Computed values

## SiC [P63mc], Cu on Si's site at the Si core of the Frank partial of vacancy type, 4H polytype, Burgers vector 1/4[0001], line along ⟨11-20⟩, fault plane (0001), lowest core structure found, one defect per 12.3 Å of line
DFT (r2SCAN) results
distance between Cu and its closest neighboring atom at the core, charge -1: 2.04 Å
Löwdin atomic charge of Cu at the dislocation core (defect charge state -1): 0.91 e
separation between the most favourable binding site and the centre of the dislocation core in charge state -1: 2.2 Å
percentage excess in Voronoi volume, in the pristine core, at its preferred site in charge state -1: 13.7 %

## silicon [Fd-3m], Cu dopant on the Si lattice site at the Shockley partial with 90° between its line and Burgers vector, Burgers vector 1/6⟨112⟩, line along ⟨110⟩, glide plane (111), core structure: glide set, with the double-period reconstruction, one defect per 15.4 Å of line
DFT (r2SCAN) results
distance between Cu and its closest neighboring atom at the core, charge -1: 2.27 Å
Löwdin atomic charge of Cu at the dislocation core (defect charge state -1): 0.77 e
separation between the most favourable binding site and the centre of the dislocation core in charge state -1: 0.9 Å
percentage excess in Voronoi volume, in the pristine core, at its preferred site in charge state -1: 2.3 %